compound & symmetry & theory & atomic volume [A^3/atom] \\
\hline
Co7Ag & Fmm2 & PET-OMat-S (machine-learned potential) & 12 \\
LuAl$_{2}$CNO & R$\bar{3}$m, no. 166 & MACE-MPA-0+D3(BJ) (machine-learned potential) & 12 \\